ωB97M-V//r²SCAN+rVV10 predicts that the reaction O-Sn(NMe2)3* + OH → O-Sn(NMe2)2(OH)* + NMe2 (ligand's substitution by a radical; following O-H* + Sn(NMe2)4 → O-Sn(NMe2)3* + HNMe2; the grafted Sn is bonded to one O of the surface) on OH-terminated α-cristobalite SiO$_{2}$(101), 4.9 single SiOH/nm² (1.63 nm² slab cell) (remark: not checked against measurements; an electron probably moves on adsorption; the surface has already gained unpaired spins) has an adsorption energy before reaction (negative if bound) of -1.97 eV.
ωB97M-V//r²SCAN+rVV10 with a CCSD(T) cluster correction gives the reaction BH3(g) + H* → BH2* + H2(g) (exchange with a surface group; the two bonds swap partners) at a surface Si atom that is rebonded to a step on H-covered Si(001)-2×1 with rebonded SB steps (4.73 nm² cell) (remark: not checked against measurements) an adsorption energy before reaction (negative if bound) of -0.59 eV.